Simulation summary

Calculations on a Ga atom (with a share of the trapped electrons; neighbours O at 1.92, 1.92 and 1.97 Å; nearest metal Ga at 2.50 Å; 1.87 Å from the defect) at an O vacancy (charge 0; the missing O was bonded to 4 Ga; nearest metals Ga at 1.9 Å, Ga at 1.9 Å, Ga at 2.4 Å, Ga at 2.8 Å and Ga at 3.1 Å) in amorphous In-Ga oxide (In:Ga = 1:5) with DFT-r2SCAN (remark: not checked against measurements; a learned potential made the glass; includes a lasting rearrangement of the glass; with the core hole its sign may differ) yield an initial-state Ga 1s binding-energy shift (relative to its element's mean in the defect-free film) of -0.10 eV and an initial-state Ga 1s binding-energy shift (relative to the same atom without the defect) of -0.16 eV.
With DFT-r2SCAN, we obtain for a Ga atom (neighbours O at 1.82, 1.87 and 1.88 Å; H at 1.54 Å; nearest metal Ga at 2.72 Å; 1.54 Å from the defect) at an O vacancy with one H 3.5 Å away (charge -1; as H on metal; the missing O was bonded to 2 Ga and 1 Zn; the metals nearest to the vacant site are Ga at 1.3 Å, Ga at 1.8 Å, Zn at 2.1 Å, Ga at 3.2 Å and Ga at 3.5 Å) in amorphous ternary oxide containing gallium and zinc in a mole ratio of 2 to 1 (remark: not checked against measurements; a learned potential made the glass; metals trap two of the electrons; without the cell's charged background, about 0.2 eV higher per unit of positive charge; with the core hole its sign may differ) an initial-state Ga 1s binding-energy shift (relative to its element's mean in the defect-free film) of -0.25 eV and an initial-state Ga 1s binding-energy shift (relative to the same atom without the defect) of 0.04 eV.